DFT results

According to r2SCAN, LiHfS$_{2}$ [Fd$\bar{3}$m] has a volumetric mass density of 6.04 g/cm³, an energy relative to competing phases of 46 meV atom⁻¹, a cohesive energy E$_{c}$ of 5.14 eV per atom and an electronic density of states at the Fermi level N(E$_{F}$) of 0.33 per eV per atom.
At the r2SCAN level, Be2Ge3O8 [C2/m] shows a volumetric mass density of 5.27 g/cm³, an energy relative to competing phases of 29 meV atom⁻¹ and a cohesive energy E$_{c}$ of 5.38 eV per atom.
At the r2SCAN level, HgGaAlGeAs$_{4}$ [Pc] shows a volumetric mass density of 5.80 g/cm³, an energy relative to competing phases of 43 meV atom⁻¹ and a cohesive energy E$_{c}$ of 3.03 eV per atom.
According to r2SCAN+U, YTi3O6 [Ia-3] has a volumetric mass density of 4.57 g/cm³ and an energy relative to competing phases of 72 meV atom⁻¹.
According to r2SCAN, Sc2TcBe [Fm-3m] has a volumetric mass density of 4.96 g/cm³, an energy relative to competing phases of 112 meV atom⁻¹, a cohesive energy E$_{c}$ of 4.66 eV per atom and an electronic density of states at the Fermi level N(E$_{F}$) of 0.79 per eV per atom.
According to r2SCAN+U, CsCu$_{3}$O$_{2}$ [P$\bar{3}$m1] has a volumetric mass density of 4.71 g/cm³ and an energy relative to competing phases of -25 meV atom⁻¹.
According to r2SCAN, Ba$_{2}$VN$_{3}$ [Cmce] has a volumetric mass density of 5.51 g/cm³, an energy relative to competing phases of -181 meV atom⁻¹ and a cohesive energy E$_{c}$ of 5.14 eV per atom.
According to r2SCAN, Be2AlF7 [R-3] has a volumetric mass density of 2.35 g/cm³, an energy relative to competing phases of 7 meV atom⁻¹ and a cohesive energy E$_{c}$ of 5.38 eV per atom.
At the r2SCAN level, Cu$_{2}$CoAlO$_{4}$ [P$\bar{3}$m1] shows a volumetric mass density of 5.85 g/cm³, an energy relative to competing phases of 0 meV atom⁻¹ and a cohesive energy E$_{c}$ of 5.13 eV per atom.
According to r2SCAN+rVV10, Sc$_{2}$Ti$_{5}$Ge$_{2}$N$_{10}$ [P$\bar{3}$m1] has a volumetric mass density of 5.16 g/cm³, an energy relative to competing phases of 29 meV atom⁻¹, a cohesive energy E$_{c}$ of 6.27 eV per atom and an electronic density of states at the Fermi level N(E$_{F}$) of 0.24 per eV per atom.
According to r2SCAN, Ga$_{2}$SiS [I$\bar{4}$2d] has a volumetric mass density of 3.85 g/cm³, an energy relative to competing phases of 51 meV atom⁻¹ and a cohesive energy E$_{c}$ of 3.66 eV per atom.
At the r2SCAN level, Ba$_{6}$Gd$_{2}$Te$_{3}$O$_{18}$ [R$\bar{3}$m] shows a volumetric mass density of 6.82 g/cm³, an energy relative to competing phases of -36 meV atom⁻¹ and a cohesive energy E$_{c}$ of 5.30 eV per atom.
At the r2SCAN level, Sc$_{4}$BeB$_{3}$O$_{2}$ [P$\bar{6}$m2] shows a volumetric mass density of 3.88 g/cm³, an energy relative to competing phases of 62 meV atom⁻¹, a cohesive energy E$_{c}$ of 6.10 eV per atom and an electronic density of states at the Fermi level N(E$_{F}$) of 0.34 per eV per atom.
At the r2SCAN level, Th4C3 [Pm-3m] (no spin) shows a volumetric mass density of 10.60 g/cm³, a cohesive energy E$_{c}$ of 6.96 eV per atom and an electronic density of states at the Fermi level N(E$_{F}$) of 0.613 per eV per atom.
At the optB86b-vdW level, PaGeTe [P4/nmm] shows a volumetric mass density of 9.62 g/cm³, an energy relative to competing phases of 74 meV atom⁻¹ and an electronic density of states at the Fermi level N(E$_{F}$) of 1.21 per eV per atom.
According to r2SCAN, MgCo$_{2}$B$_{2}$ [I4/mmm] has a volumetric mass density of 5.66 g/cm³, an energy relative to competing phases of 12 meV atom⁻¹, a cohesive energy E$_{c}$ of 4.92 eV per atom and an electronic density of states at the Fermi level N(E$_{F}$) of 0.21 per eV per atom.
At the r2SCAN level, WRe$_{2}$C [P$\bar{6}$m2] shows a volumetric mass density of 18.55 g/cm³, a cohesive energy E$_{c}$ of 7.55 eV per atom and an electronic density of states at the Fermi level N(E$_{F}$) of 0.586 per eV per atom.
At the r2SCAN level, ScZr$_{7}$Ru [P1] (spin-unpolarized) shows a volumetric mass density of 6.55 g/cm³, a cohesive energy E$_{c}$ of 5.70 eV per atom and an electronic density of states at the Fermi level N(E$_{F}$) of 1.006 per eV per atom.
According to r2SCAN, CuBS2 [I-42d] has a volumetric mass density of 4.09 g/cm³, an energy relative to competing phases of -16 meV atom⁻¹ and a cohesive energy E$_{c}$ of 4.44 eV per atom.
At the HSE06 level, ZrTiRu2Rh2Al2 [P4mm] shows a volumetric mass density of 8.62 g/cm³ and an energy relative to competing phases of 9 meV atom⁻¹.
According to r2SCAN, YGaAl$_{2}$ [P4/mmm] has a volumetric mass density of 4.64 g/cm³, an energy relative to competing phases of 61 meV atom⁻¹, a cohesive energy E$_{c}$ of 4.00 eV per atom and an electronic density of states at the Fermi level N(E$_{F}$) of 0.35 per eV per atom.
According to optB86b-vdW, α-PbO has a volumetric mass density of 9.11 g/cm³ and an energy relative to competing phases of -191 meV atom⁻¹. Measurements on it find a density of 9.35 g/cm³ (red, tetragonal (litharge), 303 K, X-ray).
At the r2SCAN level, TaWAs$_{2}$ [P$\bar{6}$m2] shows a volumetric mass density of 12.78 g/cm³, an energy relative to competing phases of 160 meV atom⁻¹, a cohesive energy E$_{c}$ of 5.64 eV per atom and an electronic density of states at the Fermi level N(E$_{F}$) of 0.49 per eV per atom.
According to r2SCAN, Bi$_{3}$SbAs$_{2}$ [Cm] has a volumetric mass density of 8.08 g/cm³, an energy relative to competing phases of 22 meV atom⁻¹, a cohesive energy E$_{c}$ of 2.52 eV per atom and an electronic density of states at the Fermi level N(E$_{F}$) of 0.019 per eV per atom.
At the r2SCAN level, V$_{2}$NiSi [P4$_{2}$/mmc] shows a volumetric mass density of 6.48 g/cm³, a cohesive energy E$_{c}$ of 5.11 eV per atom and an electronic density of states at the Fermi level N(E$_{F}$) of 0.709 per eV per atom.
At the r2SCAN level, MgCN$_{2}$ [R$\bar{3}$m] shows a volumetric mass density of 2.46 g/cm³, an energy relative to competing phases of -317 meV atom⁻¹ and a cohesive energy E$_{c}$ of 5.48 eV per atom.
At the r2SCAN level, Ta$_{3}$W$_{2}$B$_{12}$ [R$\bar{3}$m] shows a volumetric mass density of 11.03 g/cm³, an energy relative to competing phases of 66 meV atom⁻¹, a cohesive energy E$_{c}$ of 7.21 eV per atom and an electronic density of states at the Fermi level N(E$_{F}$) of 0.25 per eV per atom.
According to r2SCAN, Ti6MnFe14Si7 [R-3] has a volumetric mass density of 6.98 g/cm³, an energy relative to competing phases of 88 meV atom⁻¹, a cohesive energy E$_{c}$ of 5.02 eV per atom and an electronic density of states at the Fermi level N(E$_{F}$) of 0.22 per eV per atom.
At the r2SCAN+D4 level, MoO$_{3}$-II shows a volumetric mass density of 4.76 g/cm³ and an energy relative to competing phases of 26 meV atom⁻¹. In experiments on MoO3 (Pnma), the density is 4.7 g/cm³ (298 K).
According to r2SCAN, Nb$_{2}$FeOsSb$_{2}$ [P$\bar{4}$m2] has a volumetric mass density of 10.02 g/cm³, an energy relative to competing phases of 23 meV atom⁻¹ and a cohesive energy E$_{c}$ of 5.42 eV per atom.
According to r2SCAN, SrInGaAs$_{2}$ [P6$_{3}$mc] has a volumetric mass density of 5.29 g/cm³, an energy relative to competing phases of 23 meV atom⁻¹ and a cohesive energy E$_{c}$ of 3.33 eV per atom.
According to r2SCAN+rVV10, SiAsPS6 [Cc] has a volumetric mass density of 2.52 g/cm³, an energy relative to competing phases of 88 meV atom⁻¹ and a cohesive energy E$_{c}$ of 3.64 eV per atom.